ZnSiN<sub>2</sub>(11-20) surface in R3m, 7.6 Å film by GGA-PBEsol => surface energy 1.26 J m-2
brookite TiO<sub>2</sub>(0 1 0) surface, 9.3 Å film by rigid-ion Morse (force field) => surface energy 2.01 J m-2; vs measured: TiO2 (brookite, Pbca): mean surface energy 1 J/m² (calorimetry)
PdTe<sub>2</sub>(0 0 1) surface in Pa-3, 6.6 Å film by GGA-PBEsol => surface energy 0.35 J m-2
TiAl(0 1 0) surface in C2/m, 7.3 Å film by GGA-PBEsol => surface energy 2.05 J m-2
MgHgSeTe(11-20) surface in R3m, 8.9 Å film by GGA-PBEsol => surface energy 0.26 J m-2
Pd<sub>4</sub>Co<sub>2</sub>Si<sub>3</sub>(0 1 0) surface in Amm2, 15.5 Å film by GGA-PBEsol => surface energy 2.25 J m-2
NiCuSe<sub>2</sub>S<sub>2</sub>(1 1 0) surface in P2/m, 5.8 Å film by MACE-MPA-0 (machine-learned potential) => surface energy 0.17 J m-2
MoGeO<sub>4</sub>(0 1 0) surface in Cmmm, 13.4 Å film by SevenNet-0 (machine-learned potential) (remark: not the ground state) => surface energy 0.66 J m-2